formula	system	theory	remark	result
elementary reaction cyclo[CH(SiH)CHCHCHCH]_ads → cyclo[CH(Si)CHCHCHCH]_ads + H_ads over Mo/Si-terminated tetragonal-phase MoSi$_{2}$(110)	-	rev-vdW-DF2	-	Si-H distance in the transition state (breaking bond) 2.07 Å; magnitude of the transition state's imaginary frequency (rigid slab) 289 cm-1; net Bader charge on the adsorbate in the transition state -0.34 e; zero-point correction to the forward barrier -0.06 eV
SiH$_{2}$Cl$_{2}$(ad) → SiHCl$_{2}$(ad) + H(ad) on Ni/Si-terminated NiSi(111) precovered with CH$_{2}$CHCH$_{2}$ at 1.7 × 10¹⁴ cm⁻²	A = 1.16 nm²	rev-vdW-DF2	the saddle is mainly another motion than the bond's breaking	Si-H distance in the transition state (breaking bond) 1.57 Å; magnitude of the transition state's imaginary frequency (rigid slab) 42 cm-1; net Bader charge on the adsorbate in the transition state -0.08 e; zero-point correction to the forward barrier -0.02 eV
reaction SiH$_{4}$* → SiH$_{3}$* + H* on Ru/Si-terminated CsCl-type RuSi(110) precovered with 13.4 O per nm²	A = 0.97 nm²	rev-vdW-DF2	the layer has a lower arrangement that the search missed; the surface itself rearranges; counts from the reactant's rearranged layer; the top may be too high, as its layer is in a higher form than the reactant's; may include a further rebuilding of the surface; DFT didn't follow the whole path; an earlier saddle may be higher	Si-H distance in the transition state (breaking bond) 2.42 Å; magnitude of the transition state's imaginary frequency (rigid slab) 56 cm-1; net Bader charge on the adsorbate in the transition state 0.00 e; zero-point correction to the forward barrier 0.00 eV
ALD surface step Si$_{2}$H$_{6}$* + Cl* → SiH$_{3}$SiH$_{2}$* + HCl* on Ru(0001) with 5.9 nm⁻² of preadsorbed Cl	A = 1.02 nm²	rev-vdW-DF2	the barrier may be too high, as the path starts above the reactants' lowest state; a lower path, on which other bonds change too, may exist; the barrier may be too low, as DFT didn't follow the whole path	Si-H distance in the transition state (breaking bond) 2.73 Å; H-Cl distance in the transition state (forming bond) 1.32 Å; magnitude of the transition state's imaginary frequency (rigid slab) 139 cm-1; net Bader charge on the adsorbate in the transition state 0.64 e; zero-point correction to the forward barrier 0.00 eV
WSi$_{2}$(112) surface reaction Si$_{2}$H$_{6}$* → SiH$_{3}$SiH$_{2}$* + H* (tetragonal structure, Si-terminated slab, 14.5 at./nm² of preadsorbed Si)	A = 1.24 nm²	rev-vdW-DF2	the surface itself rearranges; the layer rearranges into a lower form than its reference; the search may have missed a lower arrangement of the layer	Si-H distance in the transition state (breaking bond) 1.68 Å; magnitude of the transition state's imaginary frequency (rigid slab) 170 cm-1; net Bader charge on the adsorbate in the transition state -0.25 e; zero-point correction to the forward barrier -0.05 eV